Simulation summary

K2LiPuBr6 [P21/c, #14] by r2SCAN+U => magnetisation 0.18 T
CePaMoO6 [P-31c] by r2SCAN+U => magnetisation 0.27 T
Rb2HgPuCl6 [P-1, #2] by r2SCAN+rVV10 => magnetisation 0.14 T
NaCu4F8 [C2/m, #12] by r2SCAN+U => magnetisation 0.19 T, spin polarisation at Fermi level -100 %
VNi7 [P-6m2, #187] by DFT-r2SCAN => magnetisation 0.20 T, spin polarisation at Fermi level -69 %
Ni15GeSi4 [P4/mmm, #123] by DFT-r2SCAN => magnetisation 0.028 T, spin polarisation at Fermi level -31 %
MgMnCl6 [C2, #5] by r2SCAN+U+rVV10 => magnetisation 0.19 T
inverse Heusler Mn2NiGa [F-43m] by DFT-r2SCAN => magnetisation 0.095 T, spin polarisation at Fermi level -2 %